Simulation summary

HSE06 run on wurtzite AlN [P63mc], C on N's site next to Ga on Al's site, charge +1, spin 1, about C1 symmetry, nucleus: Al with 3 N at 1.85 to 1.86 Å and 1 C at 2.09 Å, 2.09 Å from the atom with the most spin finished: aluminum-27 nuclear quadrupole coupling eQV_zz/h = 14.3 MHz, asymmetry parameter η = 0.19, N↑ − N↓ in the atom's Voronoi cell = 0.075 electrons, atomic p spin population ρ_p (PAW sphere) = 0.031 electrons, integrated d spin density inside the atomic PAW sphere = 0.019 electrons